Relaxed structures from a DFT study of these cases:
- atomic N on the Al-terminated NiAl(100) surface; 1.5 N atoms/nm²
- subsurface interstitial N under the Al-terminated NiAl(100) surface; 1.5 N atoms/nm²
- inward diffusion of N at the Al-terminated NiAl(100) surface; 1.5 N atoms/nm²
- outward diffusion of N at the Al-terminated NiAl(100) surface; 1.5 N atoms/nm²
- the transition state for diffusion of N into the Al-terminated NiAl(100) surface; 1.5 N atoms/nm²

They can include metastable forms, forms that only their symmetry keeps from distorting, and reference structures, such as a clean host or a free molecule. Many lattices were held, and may come from another functional. Learned potentials proposed many of the starting structures, and made any amorphous part.

A slab (40 Al, 1 N and 32 Ni atoms), relaxed in rev-vdW-DF2 with the first 24 atoms held:
73
Lattice="8.1419 0 0 0 8.1419 0 0 0 25" pbc="T T F"
Al 2.035 0 5.5
Al 6.106 0 5.5
Al 0 2.035 5.5
Al 4.071 2.035 5.5
Al 2.035 4.071 5.5
Al 6.106 4.071 5.5
Al 0 6.106 5.5
Al 4.071 6.106 5.5
Ni 0 0 6.939
Ni 4.071 0 6.939
Ni 2.035 2.035 6.939
Ni 6.106 2.035 6.939
Ni 0 4.071 6.939
Ni 4.071 4.071 6.939
Ni 2.035 6.106 6.939
Ni 6.106 6.106 6.939
Al 2.035 0 8.379
Al 6.106 0 8.379
Al 0 2.035 8.379
Al 4.071 2.035 8.379
Al 2.035 4.071 8.379
Al 6.106 4.071 8.379
Al 0 6.106 8.379
Al 4.071 6.106 8.379
Ni 0 0 9.838
Ni 4.071 0 9.836
Ni 2.034 2.034 9.831
Ni 6.108 2.034 9.831
Ni 0 4.071 9.836
Ni 4.071 4.071 9.848
Ni 2.034 6.108 9.831
Ni 6.108 6.108 9.831
Al 2.026 0 11.265
Al 6.117 0 11.265
Al 0 2.025 11.265
Al 4.071 2.032 11.258
Al 2.032 4.071 11.258
Al 6.11 4.071 11.258
Al 0 6.116 11.265
Al 4.071 6.11 11.258
Ni 0.001 0 12.741
Ni 4.072 0 12.665
Ni 2.045 2.045 12.687
Ni 6.097 2.045 12.687
Ni 0 4.071 12.665
Ni 4.071 4.071 12.665
Ni 2.045 6.097 12.687
Ni 6.097 6.097 12.687
Al 2.092 0 14.132
Al 6.053 0 14.133
Al 4.072 2.023 14.146
Al 0 2.09 14.132
Al 2.022 4.071 14.146
Al 6.119 4.071 14.146
Al 0 6.051 14.132
Al 4.072 6.12 14.146
Ni 0.002 0 15.338
Ni 4.071 4.071 15.53
Ni 2.053 2.052 15.662
Ni 6.09 2.053 15.664
Ni 2.053 6.09 15.661
Ni 6.09 6.089 15.663
Ni 4.073 0.001 15.791
Ni 8.14 4.071 15.791
Al 1.928 0 16.963
Al 6.217 0 16.964
Al 0.002 1.926 16.963
Al 4.071 2.089 17.039
Al 2.087 4.071 17.037
Al 6.053 4.071 17.04
Al 4.071 6.054 17.038
Al 0.001 6.215 16.964
N 0.002 0 17.543

A slab (40 Al, 1 N and 32 Ni atoms), relaxed in rev-vdW-DF2 with the first 24 atoms held:
73
Lattice="8.1419 0 0 0 8.1419 0 0 0 25" pbc="T T F"
Al 2.035 0 5.5
Al 6.106 0 5.5
Al 0 2.035 5.5
Al 4.071 2.035 5.5
Al 2.035 4.071 5.5
Al 6.106 4.071 5.5
Al 0 6.106 5.5
Al 4.071 6.106 5.5
Ni 0 0 6.939
Ni 4.071 0 6.939
Ni 2.035 2.035 6.939
Ni 6.106 2.035 6.939
Ni 0 4.071 6.939
Ni 4.071 4.071 6.939
Ni 2.035 6.106 6.939
Ni 6.106 6.106 6.939
Al 2.035 0 8.379
Al 6.106 0 8.379
Al 0 2.035 8.379
Al 4.071 2.035 8.379
Al 2.035 4.071 8.379
Al 6.106 4.071 8.379
Al 0 6.106 8.379
Al 4.071 6.106 8.379
Ni 2.038 2.035 9.838
Ni 6.119 2.048 9.824
Ni 0.012 4.083 9.846
Ni 4.07 4.068 9.838
Ni 2.022 6.093 9.847
Ni 6.106 6.109 9.838
Ni 4.059 8.13 9.824
Ni 8.139 8.141 9.838
Al 6.102 0.006 11.241
Al 4.077 2.031 11.241
Al 0.025 2.041 11.255
Al 2.052 4.052 11.282
Al 6.112 4.096 11.255
Al 4.064 6.082 11.255
Al 8.123 6.123 11.282
Al 2.011 8.135 11.255
Ni 6.139 2.068 12.592
Ni 4.04 8.111 12.591
Ni 8.118 0.041 12.723
Ni 2.06 1.993 12.723
Ni 4.112 4.047 12.723
Ni 0.009 4.079 12.676
Ni 2.025 6.096 12.675
Ni 6.064 6.131 12.723
Al 6.085 0.021 14.096
Al 4.092 2.015 14.096
Al 2.038 4.067 14.146
Al 8.138 6.108 14.145
Al 8.132 2.069 14.171
Al 6.14 4.06 14.171
Al 4.036 6.117 14.17
Al 2.046 8.107 14.17
N 5.089 1.018 15.382
Ni 0.006 0.004 15.597
Ni 2.029 2.029 15.598
Ni 4.076 4.078 15.598
Ni 6.101 6.1 15.596
Ni 0.043 4.113 15.673
Ni 1.992 6.064 15.672
Ni 6.411 2.34 16.031
Ni 3.765 7.838 16.029
Al 6.049 0.057 16.89
Al 4.129 1.979 16.89
Al 2.07 4.036 17.047
Al 8.107 6.14 17.048
Al 0.198 2.064 17.237
Al 6.136 4.269 17.238
Al 4.043 5.911 17.236
Al 1.838 8.113 17.238

A slab (40 Al, 1 N and 32 Ni atoms), relaxed in rev-vdW-DF2 with the first 24 atoms held:
73
Lattice="8.1419 0 0 0 8.1419 0 0 0 25" pbc="T T F"
Al 2.035 0 5.5
Al 6.106 0 5.5
Al 0 2.035 5.5
Al 4.071 2.035 5.5
Al 2.035 4.071 5.5
Al 6.106 4.071 5.5
Al 0 6.106 5.5
Al 4.071 6.106 5.5
Ni 0 0 6.939
Ni 4.071 0 6.939
Ni 2.035 2.035 6.939
Ni 6.106 2.035 6.939
Ni 0 4.071 6.939
Ni 4.071 4.071 6.939
Ni 2.035 6.106 6.939
Ni 6.106 6.106 6.939
Al 2.035 0 8.379
Al 6.106 0 8.379
Al 0 2.035 8.379
Al 4.071 2.035 8.379
Al 2.035 4.071 8.379
Al 6.106 4.071 8.379
Al 0 6.106 8.379
Al 4.071 6.106 8.379
Ni 4.071 0.011 9.839
Ni 2.027 2.023 9.835
Ni 6.114 2.023 9.836
Ni 0.002 4.068 9.838
Ni 2.023 6.113 9.831
Ni 6.119 6.115 9.832
Ni -0.001 8.132 9.846
Ni 4.072 4.081 9.855
Al 4.071 6.156 11.242
Al 4.07 2.025 11.251
Al 8.14 2.029 11.26
Al 2.006 4.066 11.255
Al 6.139 4.067 11.254
Al 0 6.092 11.278
Al 2.036 8.135 11.268
Al 6.105 8.136 11.271
Ni 4.076 4.138 12.474
Ni 2.013 2.014 12.697
Ni 6.126 2.02 12.701
Ni 0 4.064 12.717
Ni 2.041 6.104 12.715
Ni 6.103 6.103 12.719
Ni 0.001 8.109 12.688
Ni 4.07 8.139 12.713
Al 0 1.993 14.115
Al 4.07 2.086 14.078
Al 2.097 4.087 14.195
Al 6.041 4.088 14.211
Al 0.003 6.08 14.181
Al 2.038 8.112 14.158
Al 6.104 8.115 14.158
Al 4.072 6.102 14.265
N 4.065 4.006 14.461
Ni 0.009 3.977 15.544
Ni 4.069 0.231 15.607
Ni 1.924 1.956 15.614
Ni 6.224 1.958 15.618
Ni 0.001 8.091 15.611
Ni 6.124 6.207 15.749
Ni 2.03 6.213 15.764
Ni 4.087 4.65 16.386
Al 4.078 2.297 16.83
Al 1.922 4.06 17.035
Al 1.973 0.101 17.128
Al 6.172 0.098 17.121
Al 0.004 2.012 17.115
Al 6.245 4.063 17.054
Al 0.004 6.088 17.059
Al 4.077 6.663 17.398

A slab (40 Al, 1 N and 32 Ni atoms), relaxed in rev-vdW-DF2 with the first 24 atoms held:
73
Lattice="8.1419 0 0 0 8.1419 0 0 0 25" pbc="T T F"
Al 2.035 0 5.5
Al 6.106 0 5.5
Al 0 2.035 5.5
Al 4.071 2.035 5.5
Al 2.035 4.071 5.5
Al 6.106 4.071 5.5
Al 0 6.106 5.5
Al 4.071 6.106 5.5
Ni 0 0 6.939
Ni 4.071 0 6.939
Ni 2.035 2.035 6.939
Ni 6.106 2.035 6.939
Ni 0 4.071 6.939
Ni 4.071 4.071 6.939
Ni 2.035 6.106 6.939
Ni 6.106 6.106 6.939
Al 2.035 0 8.379
Al 6.106 0 8.379
Al 0 2.035 8.379
Al 4.071 2.035 8.379
Al 2.035 4.071 8.379
Al 6.106 4.071 8.379
Al 0 6.106 8.379
Al 4.071 6.106 8.379
Ni 0 0 9.839
Ni 4.071 0 9.839
Ni 2.036 2.032 9.832
Ni 6.106 2.035 9.839
Ni 4.074 4.071 9.832
Ni 8.138 4.071 9.832
Ni 2.035 6.11 9.833
Ni 6.106 6.107 9.839
Al 2.035 4.071 11.227
Al 2.035 0 11.259
Al 6.106 0 11.265
Al 0.001 2.036 11.262
Al 4.07 2.036 11.262
Al 6.106 4.071 11.258
Al 0.001 6.106 11.262
Al 4.069 6.106 11.262
Ni 0.006 0 12.678
Ni 4.065 0 12.679
Ni 2.036 2.025 12.691
Ni 6.107 2.041 12.678
Ni 4.082 4.071 12.69
Ni 8.131 4.071 12.691
Ni 2.035 6.118 12.691
Ni 6.106 6.101 12.678
Al 2.035 4.071 13.977
Al 6.106 0 14.136
Al 4.088 2.02 14.133
Al 8.126 2.02 14.133
Al 4.087 6.121 14.134
Al 8.124 6.123 14.134
Al 2.035 0.001 14.161
Al 6.106 4.071 14.161
Ni 8.141 0.002 15.625
Ni 6.108 2.034 15.625
Ni 6.105 6.106 15.626
Ni 4.072 8.14 15.623
Ni 2.038 2.041 15.666
Ni 0.003 4.073 15.664
Ni 4.067 4.067 15.666
Ni 2.033 6.105 15.664
N 2.035 4.073 15.85
Al 2.036 0.001 16.99
Al 6.106 0 16.99
Al 6.106 4.07 16.991
Al 4.116 1.99 17.083
Al 8.1 1.994 17.083
Al 4.114 6.149 17.084
Al 8.096 6.152 17.084
Al 2.034 4.081 17.726

A slab (40 Al, 1 N and 32 Ni atoms), relaxed in rev-vdW-DF2 with the first 24 atoms held:
73
Lattice="8.1419 0 0 0 8.1419 0 0 0 25" pbc="T T F"
Al 2.035 0 5.5
Al 6.106 0 5.5
Al 0 2.035 5.5
Al 4.071 2.035 5.5
Al 2.035 4.071 5.5
Al 6.106 4.071 5.5
Al 0 6.106 5.5
Al 4.071 6.106 5.5
Ni 0 0 6.939
Ni 4.071 0 6.939
Ni 2.035 2.035 6.939
Ni 6.106 2.035 6.939
Ni 0 4.071 6.939
Ni 4.071 4.071 6.939
Ni 2.035 6.106 6.939
Ni 6.106 6.106 6.939
Al 2.035 0 8.379
Al 6.106 0 8.379
Al 0 2.035 8.379
Al 4.071 2.035 8.379
Al 2.035 4.071 8.379
Al 6.106 4.071 8.379
Al 0 6.106 8.379
Al 4.071 6.106 8.379
Ni 2.036 2.035 9.83
Ni 4.07 4.07 9.83
Ni 6.121 6.121 9.819
Ni 8.128 8.128 9.819
Ni 4.054 0.053 9.855
Ni 6.052 2.052 9.856
Ni 0.054 4.054 9.855
Ni 2.053 6.052 9.855
Al 8.074 2.018 11.228
Al 6.174 4.089 11.228
Al 4.089 6.174 11.228
Al 2.019 8.074 11.228
Al 6.087 0.02 11.275
Al 4.027 2.077 11.346
Al 2.077 4.027 11.346
Al 0.02 6.087 11.275
Ni 1.722 1.722 12.71
Ni 6.109 2.042 12.723
Ni 8.138 4.065 12.723
Ni 4.383 4.382 12.708
Ni 2.042 6.108 12.723
Ni 6.157 6.157 12.708
Ni 4.065 8.138 12.724
Ni 8.091 8.091 12.708
N 3.053 3.052 12.853
Al 6.088 0.019 14.204
Al 8.061 1.98 14.235
Al 4.044 2.058 14.182
Al 2.059 4.043 14.182
Al 6.185 4.127 14.234
Al 0.019 6.088 14.205
Al 4.128 6.184 14.234
Al 1.98 8.06 14.235
Ni 3.995 0.093 15.634
Ni 6.009 2.114 15.634
Ni 0.094 3.994 15.635
Ni 2.115 6.007 15.634
Ni 1.909 1.908 15.777
Ni 4.195 4.193 15.776
Ni 6.172 6.172 15.778
Ni 8.078 8.079 15.779
Al 4.006 2.096 17.004
Al 2.097 4.005 17.004
Al 6.028 0.081 17.076
Al 8.029 2.004 17.101
Al 6.216 4.105 17.099
Al 0.081 6.028 17.076
Al 4.106 6.214 17.1
Al 2.004 8.028 17.1

A slab (40 Al, 1 N and 32 Ni atoms), relaxed in rev-vdW-DF2 with the first 24 atoms held:
73
Lattice="8.1419 0 0 0 8.1419 0 0 0 25" pbc="T T F"
Al 2.035 0 5.5
Al 6.106 0 5.5
Al 0 2.035 5.5
Al 4.071 2.035 5.5
Al 2.035 4.071 5.5
Al 6.106 4.071 5.5
Al 0 6.106 5.5
Al 4.071 6.106 5.5
Ni 0 0 6.939
Ni 4.071 0 6.939
Ni 2.035 2.035 6.939
Ni 6.106 2.035 6.939
Ni 0 4.071 6.939
Ni 4.071 4.071 6.939
Ni 2.035 6.106 6.939
Ni 6.106 6.106 6.939
Al 2.035 0 8.379
Al 6.106 0 8.379
Al 0 2.035 8.379
Al 4.071 2.035 8.379
Al 2.035 4.071 8.379
Al 6.106 4.071 8.379
Al 0 6.106 8.379
Al 4.071 6.106 8.379
Ni 4.078 0.007 9.83
Ni 2.05 2.028 9.835
Ni 6.123 2.052 9.843
Ni 4.056 4.078 9.835
Ni 8.126 4.055 9.843
Ni 2.028 6.099 9.83
Ni 6.099 6.121 9.835
Ni 0.007 8.127 9.835
Al 6.118 0.028 11.26
Al 0.021 2.014 11.258
Al 4.099 2.047 11.26
Al 2.007 4.058 11.26
Al 6.085 4.092 11.258
Al 4.051 6.126 11.257
Al 8.129 6.078 11.26
Al 2.055 8.121 11.257
Ni 4.095 0.024 12.698
Ni 2.085 1.999 12.66
Ni 6.09 2.02 12.728
Ni 0.015 4.086 12.728
Ni 4.021 4.106 12.66
Ni 2.01 6.081 12.698
Ni 6.069 6.156 12.66
Ni 0.035 8.092 12.661
N 7.123 3.052 14.12
Al 0.262 1.774 14.19
Al 4.024 2.063 14.172
Al 2.082 4.04 14.171
Al 5.844 4.332 14.189
Al 4.005 6.169 14.179
Al 8.111 6.153 14.171
Al 2.098 8.076 14.179
Al 6.134 8.095 14.172
Ni 6.104 2.033 15.546
Ni 0.003 4.075 15.537
Ni 4.141 0.069 15.657
Ni 1.963 6.034 15.653
Ni 2.097 1.992 15.782
Ni 4.01 4.111 15.783
Ni 6.062 6.167 15.78
Ni 0.041 8.083 15.78
Al 4.009 6.163 17.046
Al 2.092 8.081 17.046
Al 6.133 0.098 17.085
Al 0.004 2.035 17.079
Al 4.171 2.061 17.085
Al 1.934 4.044 17.084
Al 6.106 4.076 17.077
Al 8.114 6.008 17.082

A slab (40 Al, 1 N and 32 Ni atoms), relaxed in rev-vdW-DF2 with the first 24 atoms held:
73
Lattice="8.1419 0 0 0 8.1419 0 0 0 25" pbc="T T F"
Al 2.035 0 5.5
Al 6.106 0 5.5
Al 0 2.035 5.5
Al 4.071 2.035 5.5
Al 2.035 4.071 5.5
Al 6.106 4.071 5.5
Al 0 6.106 5.5
Al 4.071 6.106 5.5
Ni 0 0 6.939
Ni 4.071 0 6.939
Ni 2.035 2.035 6.939
Ni 6.106 2.035 6.939
Ni 0 4.071 6.939
Ni 4.071 4.071 6.939
Ni 2.035 6.106 6.939
Ni 6.106 6.106 6.939
Al 2.035 0 8.379
Al 6.106 0 8.379
Al 0 2.035 8.379
Al 4.071 2.035 8.379
Al 2.035 4.071 8.379
Al 6.106 4.071 8.379
Al 0 6.106 8.379
Al 4.071 6.106 8.379
Ni 4.071 0.045 9.843
Ni 4.071 4.026 9.843
Ni 1.99 6.106 9.843
Ni 6.152 6.106 9.843
Ni 0 0.001 9.857
Ni 2.034 2.035 9.856
Ni 6.107 2.035 9.857
Ni 0 4.07 9.857
Al 4.071 6.106 11
Al 2.019 0.016 11.29
Al 6.122 0.016 11.29
Al 0 2.035 11.316
Al 4.071 2.036 11.335
Al 2.02 4.054 11.29
Al 6.122 4.055 11.29
Al 0 6.106 11.335
Ni 0 0.007 12.761
Ni 4.071 0.008 12.772
Ni 2.028 2.035 12.761
Ni 6.113 2.035 12.761
Ni 0 4.064 12.761
Ni 4.072 4.064 12.773
Ni 2.028 6.106 12.773
N 4.071 6.108 12.804
Ni 6.114 6.106 12.772
Al 0 2.036 14.239
Al 4.071 2.034 14.229
Al -0.001 6.107 14.229
Al 2.016 0.02 14.271
Al 6.126 0.021 14.271
Al 2.015 4.049 14.271
Al 6.127 4.05 14.271
Al 4.073 6.103 14.604
Ni 0.001 0.001 15.754
Ni 4.072 0.026 15.803
Ni 2.035 2.034 15.758
Ni 6.105 2.037 15.757
Ni 4.069 4.036 15.799
Ni 8.141 4.074 15.757
Ni 2.005 6.105 15.796
Ni 6.138 6.109 15.802
Al 2.022 0.009 17.139
Al 6.121 0.014 17.139
Al 0 2.036 17.123
Al 4.07 2.033 17.149
Al 2.022 4.058 17.139
Al 6.117 4.059 17.139
Al 0.001 6.108 17.149
Al 4.07 6.103 17.265

A slab (40 Al, 1 N and 32 Ni atoms), relaxed in rev-vdW-DF2 with the first 24 atoms held:
73
Lattice="8.1419 0 0 0 8.1419 0 0 0 25" pbc="T T F"
Al 2.035 0 5.5
Al 6.106 0 5.5
Al 0 2.035 5.5
Al 4.071 2.035 5.5
Al 2.035 4.071 5.5
Al 6.106 4.071 5.5
Al 0 6.106 5.5
Al 4.071 6.106 5.5
Ni 0 0 6.939
Ni 4.071 0 6.939
Ni 2.035 2.035 6.939
Ni 6.106 2.035 6.939
Ni 0 4.071 6.939
Ni 4.071 4.071 6.939
Ni 2.035 6.106 6.939
Ni 6.106 6.106 6.939
Al 2.035 0 8.379
Al 6.106 0 8.379
Al 0 2.035 8.379
Al 4.071 2.035 8.379
Al 2.035 4.071 8.379
Al 6.106 4.071 8.379
Al 0 6.106 8.379
Al 4.071 6.106 8.379
Ni 0.004 0 9.835
Ni 2.043 2.027 9.842
Ni 6.107 2.04 9.835
Ni 4.071 4.067 9.834
Ni 8.134 4.078 9.842
Ni 2.031 6.106 9.835
Ni 6.098 6.115 9.831
Ni 4.079 8.133 9.831
Al 6.11 0.004 11.266
Al 0.002 2.037 11.252
Al 4.079 2.015 11.262
Al 2.034 4.068 11.252
Al 6.099 4.091 11.261
Al 4.067 6.103 11.266
Al 8.122 6.114 11.261
Al 2.055 8.134 11.262
Ni 0.024 0.012 12.67
Ni 2.045 2.026 12.669
Ni 6.12 2.06 12.671
Ni 4.059 4.046 12.67
Ni 8.134 4.078 12.669
Ni 2.01 6.093 12.672
Ni 6.08 6.132 12.739
Ni 4.096 8.117 12.739
Al 6.165 0.058 14.14
Al 0.008 2.041 14.121
Al 4.096 2.014 14.137
Al 2.03 4.062 14.121
Al 6.083 4.094 14.136
Al 4.012 6.048 14.14
Al 8.118 6.129 14.136
Al 2.057 8.117 14.136
Ni 2.057 2.014 15.538
Ni 8.123 4.089 15.537
Ni 6.135 2.1 15.649
Ni 1.97 6.077 15.646
Ni 6.034 6.177 15.581
Ni 4.143 8.07 15.582
Ni 0.064 0.025 15.655
Ni 4.044 4.008 15.657
Al 2.085 0.025 16.994
Al 4.046 1.986 16.992
Al 0.082 2.116 17.002
Al 1.954 3.986 17.003
Al 6.132 4.121 16.993
Al 8.093 6.079 16.993
Al 6.347 0.247 17.145
Al 3.818 5.866 17.146
N 5.092 7.118 17.142

A slab (40 Al, 1 N and 32 Ni atoms), relaxed in rev-vdW-DF2 with the first 24 atoms held:
73
Lattice="8.1419 0 0 0 8.1419 0 0 0 25" pbc="T T F"
Al 2.035 0 5.5
Al 6.106 0 5.5
Al 0 2.035 5.5
Al 4.071 2.035 5.5
Al 2.035 4.071 5.5
Al 6.106 4.071 5.5
Al 0 6.106 5.5
Al 4.071 6.106 5.5
Ni 0 0 6.939
Ni 4.071 0 6.939
Ni 2.035 2.035 6.939
Ni 6.106 2.035 6.939
Ni 0 4.071 6.939
Ni 4.071 4.071 6.939
Ni 2.035 6.106 6.939
Ni 6.106 6.106 6.939
Al 2.035 0 8.379
Al 6.106 0 8.379
Al 0 2.035 8.379
Al 4.071 2.035 8.379
Al 2.035 4.071 8.379
Al 6.106 4.071 8.379
Al 0 6.106 8.379
Al 4.071 6.106 8.379
Ni -0.001 0.004 9.835
Ni 2.037 2.031 9.835
Ni 6.115 2.044 9.842
Ni 0.008 4.079 9.832
Ni 4.075 4.07 9.835
Ni 2.027 6.098 9.832
Ni 6.102 6.108 9.835
Ni 4.063 8.134 9.842
Al 6.105 0.003 11.252
Al 4.074 2.034 11.252
Al 0.008 2.055 11.262
Al 2.039 4.067 11.266
Al 6.125 4.079 11.262
Al 4.052 6.099 11.262
Al 8.138 6.11 11.266
Al 2.028 8.123 11.262
Ni 8.13 0.023 12.671
Ni 2.048 2.012 12.67
Ni 6.116 2.045 12.67
Ni 0.025 4.096 12.739
Ni 4.094 4.06 12.671
Ni 2.01 6.081 12.739
Ni 6.082 6.119 12.671
Ni 4.062 8.133 12.669
Al 6.101 0.005 14.122
Al 4.076 2.031 14.122
Al 0.025 2.057 14.136
Al 2.094 4.011 14.142
Al 6.128 4.096 14.137
Al 4.048 6.083 14.137
Al 8.082 6.165 14.142
Al 2.011 8.119 14.137
Ni 6.123 2.052 15.529
Ni 4.055 8.126 15.53
Ni 0.073 4.144 15.583
Ni 1.963 6.033 15.581
Ni 8.118 0.069 15.659
Ni 2.06 1.966 15.662
Ni 4.14 4.047 15.659
Ni 6.037 6.132 15.66
Al 6.024 0.084 17.003
Al 4.154 1.954 17.004
Al 8.111 2.088 16.993
Al 6.159 4.04 16.993
Al 4.019 6.138 16.995
Al 2.067 8.089 16.994
Al 2.28 3.828 17.138
N 1.018 5.091 17.147
Al 7.897 6.353 17.139

A slab (40 Al, 1 N and 32 Ni atoms), relaxed in rev-vdW-DF2 with the first 24 atoms held:
73
Lattice="8.1419 0 0 0 8.1419 0 0 0 25" pbc="T T F"
Al 2.035 0 5.5
Al 6.106 0 5.5
Al 0 2.035 5.5
Al 4.071 2.035 5.5
Al 2.035 4.071 5.5
Al 6.106 4.071 5.5
Al 0 6.106 5.5
Al 4.071 6.106 5.5
Ni 0 0 6.939
Ni 4.071 0 6.939
Ni 2.035 2.035 6.939
Ni 6.106 2.035 6.939
Ni 0 4.071 6.939
Ni 4.071 4.071 6.939
Ni 2.035 6.106 6.939
Ni 6.106 6.106 6.939
Al 2.035 0 8.379
Al 6.106 0 8.379
Al 0 2.035 8.379
Al 4.071 2.035 8.379
Al 2.035 4.071 8.379
Al 6.106 4.071 8.379
Al 0 6.106 8.379
Al 4.071 6.106 8.379
Ni 2.035 2.036 9.831
Ni 0.001 4.07 9.831
Ni 6.092 6.121 9.819
Ni 4.085 8.128 9.819
Ni 0.016 0.053 9.855
Ni 6.162 2.053 9.856
Ni 4.018 4.055 9.855
Ni 2.018 6.051 9.855
Al 4.14 2.019 11.227
Al 6.039 4.09 11.228
Al 8.123 6.174 11.228
Al 2.052 8.072 11.227
Al 6.125 0.02 11.275
Al 0.044 2.077 11.348
Al 1.994 4.027 11.348
Al 4.051 6.088 11.275
Ni 2.349 1.723 12.703
Ni 6.104 2.043 12.724
Ni 4.073 4.066 12.724
Ni 7.83 4.383 12.708
Ni 2.028 6.109 12.724
Ni 6.055 6.158 12.709
Ni 0.006 8.139 12.724
Ni 4.121 8.092 12.707
N 1.018 3.052 12.858
Al 6.122 0.021 14.204
Al 4.148 1.982 14.236
Al 0.025 2.059 14.183
Al 2.011 4.046 14.183
Al 6.027 4.128 14.235
Al 4.05 6.091 14.204
Al 8.085 6.185 14.235
Al 2.09 8.065 14.236
Ni 0.073 0.091 15.635
Ni 6.198 2.116 15.636
Ni 3.979 3.998 15.635
Ni 1.955 6.014 15.636
Ni 2.163 1.907 15.788
Ni 8.015 4.197 15.781
Ni 6.04 6.174 15.774
Ni 4.131 8.083 15.78
Al 0.062 2.098 16.998
Al 1.972 4.008 16.997
Al 6.181 0.08 17.075
Al 4.183 2.007 17.107
Al 5.995 4.109 17.106
Al 3.991 6.032 17.074
Al 8.104 6.217 17.107
Al 2.063 8.03 17.107

A slab (40 Al, 1 N and 32 Ni atoms), relaxed in rev-vdW-DF2 with the first 24 atoms held:
73
Lattice="8.1419 0 0 0 8.1419 0 0 0 25" pbc="T T F"
Al 2.035 0 5.5
Al 6.106 0 5.5
Al 0 2.035 5.5
Al 4.071 2.035 5.5
Al 2.035 4.071 5.5
Al 6.106 4.071 5.5
Al 0 6.106 5.5
Al 4.071 6.106 5.5
Ni 0 0 6.939
Ni 4.071 0 6.939
Ni 2.035 2.035 6.939
Ni 6.106 2.035 6.939
Ni 0 4.071 6.939
Ni 4.071 4.071 6.939
Ni 2.035 6.106 6.939
Ni 6.106 6.106 6.939
Al 2.035 0 8.379
Al 6.106 0 8.379
Al 0 2.035 8.379
Al 4.071 2.035 8.379
Al 2.035 4.071 8.379
Al 6.106 4.071 8.379
Al 0 6.106 8.379
Al 4.071 6.106 8.379
Ni 4.062 0.009 9.83
Ni 6.093 2.029 9.835
Ni 2.021 2.05 9.844
Ni 0.016 4.055 9.841
Ni 4.085 4.079 9.835
Ni 2.042 6.12 9.835
Ni 6.113 6.099 9.831
Ni 8.135 8.128 9.835
Al 2.022 0.028 11.262
Al 4.044 2.049 11.262
Al 8.123 2.012 11.258
Al 2.058 4.09 11.258
Al 6.134 4.059 11.26
Al 0.012 6.079 11.26
Al 4.09 6.128 11.257
Al 6.085 8.123 11.257
Ni 4.044 0.027 12.699
Ni 2.05 2.022 12.733
Ni 6.061 2.004 12.654
Ni 4.121 4.109 12.665
Ni 8.132 4.08 12.724
Ni 6.133 6.08 12.697
Ni 2.067 6.151 12.654
Ni 8.104 8.092 12.665
N 1.011 3.06 14.129
Al 7.872 1.783 14.192
Al 4.131 2.067 14.172
Al 6.067 4.045 14.176
Al 2.288 4.34 14.192
Al 0.026 6.146 14.176
Al 4.131 6.172 14.178
Al 2.004 8.081 14.172
Al 6.041 8.081 14.178
Ni 2.052 2.018 15.49
Ni 8.137 4.077 15.585
Ni 6.165 6.047 15.646
Ni 3.998 0.074 15.651
Ni 6.061 2.013 15.807
Ni 4.126 4.117 15.768
Ni 2.058 6.151 15.807
Ni 8.096 8.087 15.767
Al 4.122 6.17 17.04
Al 6.044 8.091 17.04
Al 2.008 0.103 17.082
Al 0.019 2.029 17.081
Al 3.967 2.064 17.083
Al 2.043 4.053 17.083
Al 6.188 4.063 17.093
Al 0.008 6.026 17.094
